Calculated properties

bare (0001) surface of α-Al2O3, ordered monolayer of the phosphonic acid C11H23O3P (R-PO(OH)2 → RPO3H* + H*, R = undec-10-enyl, H* on a surface anion) by r2SCAN+rVV10 on rev-vdW-DF2 geometries (remark: not checked against measurements; a small difference, which magnifies errors; at one density or more, protons moved, so the layer isn't quite the equation's product; at one density or more, includes a rearrangement of the surface) => reaction energy per additional molecule as coverage goes from 2.56 to 3.41 nm⁻² (negative if favourable) -2.2 eV, reaction energy per additional molecule as coverage goes from 3.41 to 5.11 nm⁻² (negative if favourable) -4.6 eV
gas-phase reaction MoCl(OH)4 → Mo(OH)4 + Cl by PBE0-D3(BJ) => bond dissociation enthalpy at 298 K 320.6 kJ mol⁻¹, ΔS_rxn at 298 K and 1 bar 154 J/(mol K)
amorphous SiO2 surface bearing 4.1 OH groups per nm², reaction O-SiH3* + H2O → O-SiH2(OH)* + H2 (co-reactant's ligand exchange; following O-H* + SiH3(NiPr2) → O-SiH3* + HNiPr2; the grafted Si is bonded to one O of the surface), surface cell area 1.45 nm² by transition-state theory on rev-vdW-DF2//r2SCAN+rVV10 (remark: r2SCAN+rVV10 missed its lab check on barriers; one patch of a glass that a learned potential made) => common logarithm of the barrier-crossing frequency per free site, in s⁻¹, from the gas at 1 Torr and 100 °C -6.5, common logarithm of the barrier-crossing frequency per free site, in s⁻¹, from the gas at 1 Torr and 200 °C -5.2, common logarithm of the barrier-crossing frequency per free site, in s⁻¹, from the gas at 1 Torr and 300 °C -4.4, common logarithm of the barrier-crossing frequency per free site, in s⁻¹, from the gas at 1 Torr and 400 °C -3.8, log10 of the rate constant in s⁻¹ from the adsorbed state at 100 °C -3.8, log10 of the rate constant in s⁻¹ from the adsorbed state at 200 °C -0.9
conversion of aqueous [Ni(H2O)6]²⁺ to [Ni(CN)(H2O)5]⁺ by uptake of CN⁻ and loss of H2O, ligand, in any protonation state: cyanide by LC-ωPBE-D3(BJ)/SMD//B3LYP-D4 with no outer waters (remark: the same calculation in ωB97M-V/SMD missed its lab check; the method's mean absolute error on like measurements is 8.8 log units) => decadic logarithm of the complexation constant at 25 °C 14.1
β-Ga2O3:Al (C2/m, [Al] = 9.5×10²⁰ cm⁻³, on 2.5% of Ga sites), periodic supercell, dopant charge state q = 0, site next to 6 O, undoped r2SCAN cell parameters, site point group m, SOC not included by LAK on r2SCAN geometries (remark: not checked against measurements; another form is close in energy, and other methods may prefer it) => host-band free-carrier density normalised to the dopant density 0.00
wurtzite GaN (P63mc), interstitial Ga, charge +1 by r²SCAN => Ga Bader charge (one atom, 2.7 Å from the defect center) 1.59 e, average Bader charge of 2 N atoms 2.8 Å from the defect center -1.60 e, N Bader charge (one atom, 3.1 Å from the defect center) -1.60 e, Ga Bader charge (one atom, 3.5 Å from the defect center) 1.63 e, N Bader charge (one atom, 3.5 Å from the defect center) -1.60 e, N Bader charge (one atom, 3.6 Å from the defect center) -1.60 e
hydroxylated wurtzite ZnO(0001), with 5.6 bridging OH per nm², reaction O-ZnEt* + N2O → O-Zn(OEt)* + N2 (oxidant's insertion; following O-H* + ZnEt2 → O-ZnEt* + C2H6; the grafted Zn is bonded to one O and one OH of the surface), 1.08 nm² cell by transition-state theory on RPBE//r2SCAN+rVV10 (remark: not checked against measurements; a structure isn't fully relaxed; the polar slab has an unscreened field) => common logarithm of the barrier-crossing frequency per free site, in s⁻¹, from the gas at 1 Torr and 100 °C -20.0, common logarithm of the barrier-crossing frequency per free site, in s⁻¹, from the gas at 1 Torr and 200 °C -15.1, common logarithm of the barrier-crossing frequency per free site, in s⁻¹, from the gas at 1 Torr and 300 °C -11.8, common logarithm of the barrier-crossing frequency per free site, in s⁻¹, from the gas at 1 Torr and 400 °C -9.5
pristine copper (111) substrate, Si atom (in C2H6Si; bonded to 2 C, and to 3 Cu of the surface) of the adsorbed product of the step SiMe3* → SiMe2* + Me* (earlier: SiMe3(NMe2) dissociates at its bond to NMe2), at a coverage of 1.14/nm² by r2SCAN+rVV10 (remark: the product may have lower forms) => d_Si-C 1.89 Å, shortest adsorbate–surface Si–Cu distance 2.29 Å, d_max(Si–Cu) to the surface 2.74 Å, vertical offset Δz from the highest non-H atom of the pre-adsorption surface 1.9 Å
polar orthorhombic (Pca21) ZrO2 with Ce on 6.25% of the cation sites, (001) film at +1% biaxial strain, one quasi-random Zr30Ce2O64 cell, single domain, axis 1 the long one and 3 along the polarization as counted from fluorite by GGA-PBEsol (remark: not checked against measurements) => C11 306 GPa, C22 359 GPa, C33 342 GPa, C23 118 GPa, C13 97 GPa, C12 115 GPa
clean (0001) surface of cobalt, reaction Ru(tmm)(CO)3 → Ru(tmm)(CO)2* + CO* (Ru(tmm)(CO)3 = tricarbonyl(trimethylenemethane)ruthenium), 0.84 nm² surface unit cell by rev-vdW-DF2//r2SCAN+rVV10 (remark: not checked against measurements) => reaction energy with the products still adsorbed, referenced to the separated reactants -3.00 eV
HfCp2Cl2 adsorbed on diamond(100)-(2×1), with one H on each dimer atom, adsorbed as the whole molecule, 0.99 per square nanometre by HSE06-D3//r2SCAN+rVV10 (remark: not checked against measurements) => Ead (negative values indicate attraction to the surface) -0.70 eV
β-Ga2O3 (C2/m) with Zr on 8.33% of the Ga sites (3.2×10²¹ cm⁻³), periodic array of neutral dopants, site beside 6 O, at the undoped r2SCAN lattice, no spin-orbit coupling by LAK on r2SCAN geometries (remark: not checked against measurements) => EF − E_CBM of the pure host at equal electron concentration with a homogeneous compensating background charge 1.889 eV
O atom transfer from adsorbed CH3O to the Si-terminated (112) surface of tetragonal MoSi2, leaving CH3* by rev-vdW-DF2 => r(C···O) of the scissile bond in the transition structure 2.27 Å, ν_imag of the transition state (magnitude, slab frozen) 257 1/cm, net Bader charge of the adsorbate at the transition state -1.39 e, zero-point energy correction to the forward activation energy -0.16 eV
InGaZnO4 (P2/m), nitrogen dopant on an oxygen site (N_O), Ga and Zn arranged in rows, Cs-symmetric defect in the -1 charge state by PBEsol at r2SCAN's lattice => ⟨d(N–Ga)⟩ over 2 Ga neighbors of the defect N 1.875 Å
Nb2B3 (Cmcm) by r2SCAN + spin-orbit coupling + Boltzmann transport (remark: the same calculation in r2SCAN missed its lab check) => a-axis phonon-limited resistivity at 673 K 33.1 μΩ cm, b-axis phonon-limited resistivity at 673 K 46.3 μΩ cm, electron-phonon resistivity at 673 K along [001] 25.0 μΩ cm, phonon-limited electrical resistivity at 673 K, averaged over directions 32.7 μΩ cm
a free-standing (011) film of 8 cation layers cut from polar orthorhombic (Pca21) Hf0.5Zr0.5O2, polar axis c, Hf and Zr in alternate planes, 1×2 cell, with 3 × (OH⁻ added on the positive face and H⁺ added on the negative face) per 75 Å² cell by one-shot HSE06 on r2SCAN+rVV10 orbitals and geometries (remark: not checked against measurements; includes the effect of the field from its faces' net charge; it may have no barrier to the lower form; rough, as the bare film leaves this phase; only metastable) => E_ads per charge pair put on the faces of the bare film by taking up H2O (negative if favourable) -0.901 eV